| compound | symmetry | theory | result | observed |
|---|---|---|---|---|
| Pb5Ti4O13 | C2 | r2SCAN+rVV10 | volume per atom 13.0 Å^3/atom | - |
| BeZnS2 | Pmc2_1, #26 | r2SCAN+rVV10 | theoretical bandgap energy 3.66 eV | - |
| MgCaTeSe | P2_1/m, #11 | r²SCAN | high-frequency dielectric constant ε∞ (r2SCAN) 6.11 | - |
| CuMgO2 | Cmme | HSE | maximum local magnetic moment 0.71 Bohr magnetons; Js 0.00 T; energy gain of the FM state over the most stable alternative spin configuration -75 meV per magnetic atom | - |
| CoSc | Pm-3m, #221 | r²SCAN | density 5.58 g/cm^3; cohesive energy Ec 4.67 eV per atom; Fermi-level density of states 0.285 per eV per atom | - |
| As2S9 | R32, #155 | r2SCAN+rVV10, without spin-orbit coupling, averaged at 300 K, over all directions | direction-averaged hole mass 6.72 m0 | - |
| InCd5LiS7 | Pm, #6 | HSE06+D3 | volume per atom 23.4 Å^3/atom | - |
| Pb3Mg3Sc2 (0001) surface | P6_3/mcm, #193 | r²SCAN | γ_surf 0.69 J m-2 | - |
| Ni4MnPr | Cmmm, #65 | r²SCAN | formation energy from the elements -0.25 eV per atom | - |
| Th2CsTe3 (0001) surface | P6_3/mmc, #194 | r²SCAN | γ_surf 0.30 J m-2 | - |
| AgI | Fm-3m | r2SCAN+rVV10 | density 6.98 g/cm^3; ΔE vs. competing phases 13 meV/atom; cohesive energy Ec 2.57 eV per atom | AgI (phase not stated): density = 5.67 g/cm³ (298 K), cohesive energy = 109 kcal/mol |
| TiTl2O5 | C2/m, #12 | r²SCAN | hole self-trapping energy 0.38 eV; depth of the in-gap state of the self-trapped hole 1.02 eV | - |
| Al4Ag3Ta4C2 | P-3m1, #164 | r²SCAN | αV/3 at 300 K (r2SCAN, full QHA) 10.7 ×10⁻⁶ K⁻¹; r²SCAN fraction of the positive part of CTE(300 K) compensated by modes with γi < 0 0.00 %; minimum principal CTE α_min at 300 K (r2SCAN) 9.7 ×10⁻⁶ K⁻¹; maximum coefficient of linear thermal expansion in any direction at 300 K (r2SCAN) 10.9 ×10⁻⁶ K⁻¹ | - |
| In3Au7Pd8 (001) surface | Amm2, #38 | r2SCAN+rVV10 | γ_surf 1.55 J m-2 | - |
| Ir9Zn5GaSi3 | P3m1 | r²SCAN | bulk modulus B 261 GPa | - |
| Zr11SnN16 | Pm | r²SCAN | bulk modulus B 202 GPa | - |